Calculated properties

* low-density non-crystalline InGaZnO₄ (mass density 5.53 g/cm³), O atom (bonded to 2 Ga and 1 Zn; 3.41 Å from the defect) at an O vacancy holding one H (charge -1; as H on metal; the missing O was bonded to 1 In, 2 Ga and 1 Zn; nearest metals Ga at 1.8 Å, In at 2.5 Å, Ga at 2.5 Å, Zn at 2.7 Å and Zn at 2.9 Å): DFT (r2SCAN) (remark: not checked against measurements; a learned potential made the glass; it may ionize in a larger cell; metals trap two of the electrons, and in HSE06 such forms are almost never as stable as charge +1; includes a lasting rearrangement of the glass; without the cell's charged background, about 0.2 eV higher per unit of positive charge; with the core hole its sign may differ) initial-state O 1s binding-energy shift (relative to its element's mean in the defect-free film) -0.62 eV, initial-state O 1s binding-energy shift (relative to the same atom without the defect) -0.62 eV